When a neutral Sn-on-Te antisite in SnTe2 [I41/amd] (24-atom cell) is calculated with LDA, the density of electronic states g(E) within roughly 0.4 eV on either side of the Fermi level is 0.486 states/eV per atom. We ran optB88-vdW on Ti$_{6}$V$_{3}$WSi$_{6}$ [P312, trigonal] (remark: doubtful: the average over energy may be far from the value at the Fermi level itself, and can even change the other way) and found that its density of electronic states g(E) within roughly 0.4 eV on either side of the Fermi level is 0.710 states/eV per atom. We ran BLYP on PtNi3Si8 [P4/mmm] and found that its density of electronic states g(E) within roughly 0.4 eV on either side of the Fermi level is 0.295 states/eV per atom. When TaNb$_{2}$CN$_{2}$ [Immm, orthorhombic] is calculated with vdW-DF-cx, the density of electronic states g(E) within roughly 0.4 eV on either side of the Fermi level is 0.434 states/eV per atom. When a neutral Va$_\text{Te}$ center in cobalt ditelluride [Pnnm, orthorhombic] (24-atom supercell) is calculated with RPBE, the density of electronic states g(E) within roughly 0.4 eV on either side of the Fermi level is 0.660 states/eV per atom. We ran rev-vdW-DF2 on a neutral Ti vacancy in TiAl3 [Cmmm] (36-atom cell) and found that its density of electronic states g(E) within roughly 0.4 eV on either side of the Fermi level is 0.525 states/eV per atom. We ran GGA-PBE on Ga$_{2}$Sc$_{2}$P$_{3}$N [I4/mmm, tetragonal] (remark: doubtful: the average over energy may be far from the value at the Fermi level itself, and can even change the other way) and found that its density of electronic states g(E) within roughly 0.4 eV on either side of the Fermi level is 0.216 states/eV per atom. We ran GGA-PBE on YRu$_{2}$Si$_{2}$ [I4/mmm, tetragonal] and found that its density of electronic states g(E) within roughly 0.4 eV on either side of the Fermi level is 0.487 states/eV per atom. We ran PBE+D3(BJ) on MoVS4 [P-3m1] and found that its density of electronic states g(E) within roughly 0.4 eV on either side of the Fermi level is 0.279 states/eV per atom, its spin polarization around the Fermi energy is -17.72 % and its largest local magnetic moment (spin contribution) is 0.617 μB. We ran WC on α-Ta5Si3 [I4/mcm] and found that its density of electronic states g(E) within roughly 0.4 eV on either side of the Fermi level is 0.357 states/eV per atom. We ran LDA on a neutral Va$_\text{Zr}$ center (site 1 of 2) in ordered Zr$_{0.5}$Ti$_{0.5}$N [Cmmm, orthorhombic] (32-atom supercell) and found that its density of electronic states g(E) within roughly 0.4 eV on either side of the Fermi level is 0.376 states/eV per atom. We ran GGA-PBEsol on B substituting for C in Ti2CN [P4/mmm] (1 in 8) and found that its density of electronic states g(E) within roughly 0.4 eV on either side of the Fermi level is 0.298 states/eV per atom. We ran r²SCAN on an In$_\text{Ta}$ center in TaSiC$_{2}$ [P6$_{3}$mc, hexagonal] (1 of 8 replaced) and found that its density of electronic states g(E) within roughly 0.4 eV on either side of the Fermi level is 0.299 states/eV per atom. We ran GGA-PBE on a neutral Va$_\text{Li}$ center in LiCo$_{2}$O$_{4}$ [P2/m, monoclinic] (28-atom supercell) (remark: doubtful) and found that its density of electronic states g(E) within roughly 0.4 eV on either side of the Fermi level is 0.577 states/eV per atom and its spin polarization around the Fermi energy is -66.88 %. When a neutral N$_\text{i}$ center in NbWMoSi$_{6}$ [Imm2, orthorhombic] (27-atom supercell) is calculated with GGA-PBE, the density of electronic states g(E) within roughly 0.4 eV on either side of the Fermi level is 0.222 states/eV per atom. We ran GGA-PBEsol on a neutral Li vacancy in LiHg3 [P63/mmc] (under +1.2% of biaxial strain in the (0001) plane, 24-atom cell) and found that its density of electronic states g(E) within roughly 0.4 eV on either side of the Fermi level is 0.297 states/eV per atom. We ran GGA-PBEsol on ordered Sn$_{0.25}$Ge$_{0.75}$ [P3m1, trigonal] and found that its density of electronic states g(E) within roughly 0.4 eV on either side of the Fermi level is 0.110 states/eV per atom. When Ti2CoNiSi8 [Cmmm] is calculated with r²SCAN, the density of electronic states g(E) within roughly 0.4 eV on either side of the Fermi level is 0.345 states/eV per atom. When a neutral V-on-Nb antisite in VNbC2 [R-3m] (28-atom cell) is calculated with GGA-PBE, the density of electronic states g(E) within roughly 0.4 eV on either side of the Fermi level is 0.489 states/eV per atom. When W$_{3}$Mo$_{3}$B$_{2}$P$_{2}$ [Amm2, orthorhombic] is calculated with GGA-PBE, the density of electronic states g(E) within roughly 0.4 eV on either side of the Fermi level is 0.560 states/eV per atom. We ran GGA-PBE on CsCl-type ScAl and found that its density of electronic states g(E) within roughly 0.4 eV on either side of the Fermi level is 0.482 states/eV per atom. When a neutral Va$_\text{Se}$ center (next to 3 Ta) in TaTiSe$_{4}$ [P-6m2, hexagonal] (24-atom supercell) is calculated with PBE+D3(BJ), the density of electronic states g(E) within roughly 0.4 eV on either side of the Fermi level is 0.455 states/eV per atom. When LaSbRu$_{2}$O$_{6}$ [R3, rhombohedral] is calculated with LAK (remark: doubtful: the average over energy may be far from the value at the Fermi level itself, and can even change the other way), the density of electronic states g(E) within roughly 0.4 eV on either side of the Fermi level is 0.615 states/eV per atom. When WTaGe$_{2}$Si$_{2}$ [F222, orthorhombic] is calculated with GGA-PBEsol, the density of electronic states g(E) within roughly 0.4 eV on either side of the Fermi level is 0.402 states/eV per atom.